Calculated properties

Crystal	Symmetry	Functional	Result
C6H24F6N2O2Sn	C2/m	r2SCAN+rVV10	nitrogen electric field gradient (V_zz) -3.23 ×10²¹ V/m²; nitrogen electric field gradient (EFG) asymmetry parameter 0.07; magnitude of C_Q(N) 1.60 MHz; highest pure quadrupole resonance frequency of nitrogen 1.22 MHz; tin electric field gradient (V_zz) -3.12 ×10²¹ V/m²; tin electric field gradient (EFG) asymmetry parameter 0.05
AlAgLa6	I4/mmm	r²SCAN	formation energy -0.16 eV per atom
MgIn2N2	R-3m	r²SCAN	ab-plane hole mass 4.2 mₑ; m*_h,∥c 0.20 mₑ
K2Ag2Au	Immm	r²SCAN	absorption cross section per unit volume of a small sphere in water from 400 to 700 nm 32 μm²/μm³; absorption cross section per unit volume of a small sphere in water from 700 to 1350 nm 11 μm²/μm³
GaPt2Mg	I4/mmm	r²SCAN	absorption cross section per unit volume of a small sphere in water from 400 to 700 nm 18 μm²/μm³; absorption cross section per unit volume of a small sphere in water from 700 to 1350 nm 5.0 μm²/μm³
Ta4TiS8	P6_3/mmc	r²SCAN	incompressibility 82 GPa
Sc4SiSe2S	P2/m	HSE06	computed bandgap energy 0.00 eV
Ho2PbS4	Pnma	r²SCAN	m*_h,b 1.5 mₑ; m*_h,∥c 1.9 mₑ; m_h* along a 2.9 mₑ
SbOF (antimony(III) oxyfluoride)	P2_1/c	r2SCAN+rVV10	mean atoms-in-molecules (AIM) basin volume for Sb 18.6 Å3; mean atoms-in-molecules (AIM) basin volume for O 12.7 Å3; mean atoms-in-molecules (AIM) basin volume for F 14.4 Å3
PdHgKF6	C2	r²SCAN	formation energy -1.87 eV per atom
BaAg2AsTe4	I222	r2SCAN+rVV10	crystal density 6.08 g/cm³
Hf3Mg5	P4/mmm	r²SCAN	absorptive part of the interband relative permittivity at 3 eV 6.8; absorptive part of the interband relative permittivity at 5 eV 3.4
GaSbO3	Cc	r²SCAN	m_e* (13° from [001]) 0.48 mₑ; electron m* (∥ b) 0.50 mₑ; effective mass of conduction electrons along a direction inclined 13° to the reciprocal lattice vector a* 1.1 mₑ
Sc3MnRh4	P4/mmm	r²SCAN	Sc 3d projected DOS at the Fermi level (states/eV per Sc atom) 0.19; Mn 3d projected DOS at the Fermi level (states/eV per Mn atom) 0.16; Rh 4d projected DOS at the Fermi level (states/eV per Rh atom) 0.13
Ta3I7	Cmce	r2SCAN+rVV10	Ta–I nearest-neighbor distance 2.80 Å
Sr3Zn4Ge2	C2/m	r²SCAN	L* value 74; CIELAB a* (+ red, − green) 3; CIELAB b* 7; chroma (C*_ab) 8
Ti3Se4	C2/m	HSE06	m_dh* 2.3 mₑ; effective valence band density of states (300 K) 8.8e+19 cm^-3
SnCdGeO5	C2/c	r2SCAN shifted to the HSE06 gap	static refractive index n(0) 1.88; electronic part of the relative permittivity (ε_el) 3.52; refractive index n (λ = 589 nm) 1.91; long-wavelength Δn 0.045; birefringence at 589 nm 0.046; constringence 34
NbTiCu6Te8	P-4m2	r2SCAN+rVV10	bulk resistivity times mean free path along the axis where the product is largest 40.1 ×10⁻¹⁶ Ω m²
Cr2W2V5	P-1	r²SCAN	total DOS at the Fermi energy calculated with SOC 0.90 per eV per atom; E_coh with spin-orbit coupling 5.02 eV per atom
Cr2Mn4MgO12	C2	r2SCAN+U+rVV10	in-plane hole effective mass 4.5 mₑ; m_dh* 10 mₑ; effective valence band density of states (300 K) 8.1e+20 cm^-3; energy offset ΔE to the next same-spin valence band 0.07 eV; energy distance to the opposite-spin VBM 1.13 eV
AlB2-type terbium diboride	-	r²SCAN	boron electric field gradient (V_zz) 0.33 ×10²¹ V/m²; boron electric field gradient (EFG) asymmetry parameter 0.00; magnitude of C_Q(B) 0.322 MHz; highest pure quadrupole resonance frequency of boron 0.161 MHz
Bi2In3	C2/c	r2SCAN+rVV10	L* value 86; CIELAB a* (+ red, − green) 1; CIELAB b* -1; chroma (C*_ab) 2
K5Cs2O2Cl3	I4/mmm	HSE06	computed smallest direct band-gap energy E_g,dir 2.47 eV; computed band gap with SOC 2.46 eV
Sr3AuIn	C2/m	r²SCAN	shortest In–In distance 3.05 Å; Sr–Au nearest-neighbor distance 3.15 Å
C6H8AgN3O2	P2_1	r2SCAN+rVV10	incompressibility 25 GPa
Ti2PaScO8	I-4	r²SCAN	scandium electric field gradient (V_zz) 0.067 ×10²¹ V/m²; scandium electric field gradient (EFG) asymmetry parameter 0.00; magnitude of C_Q(Sc) 0.354 MHz; highest pure quadrupole resonance frequency of scandium 0.076 MHz; protactinium electric field gradient (V_zz) -17.1 ×10²¹ V/m²; protactinium electric field gradient (EFG) asymmetry parameter 0.00
Li2PuF6	P-31m	r2SCAN+U	mean atoms-in-molecules (AIM) basin volume for Li 2.8 Å3; mean atoms-in-molecules (AIM) basin volume for Pu 16.1 Å3; mean atoms-in-molecules (AIM) basin volume for F 14.2 Å3
CrIn2ZnO6	P1	r2SCAN+U	opposite-spin valence band edge below the VBM 0.45 eV; conduction band edge splitting ΔE_c between spin channels 1.60 eV
Au2ZnI4	I-42m	r2SCAN+rVV10	computed direct gap E_g,dir with spin-orbit coupling included 1.17 eV
PdCo2Nb8Sb4	I-42m	r²SCAN	magnitude of C_Q(Co) 8.93 MHz; highest pure quadrupole resonance frequency of cobalt 1.81 MHz; palladium electric field gradient (V_zz) -0.75 ×10²¹ V/m²; palladium electric field gradient (EFG) asymmetry parameter 0.05; magnitude of C_Q(Pd) 12.0 MHz; highest pure quadrupole resonance frequency of palladium 3.61 MHz
Ni6Y12Te	Im-3	r²SCAN	g(E_F) 0.91 per eV per atom